First-principles data

When SbTe₂ [C2/m] is calculated with PET-OMat-S (machine-learned potential), the volume is 34 Å³/atom.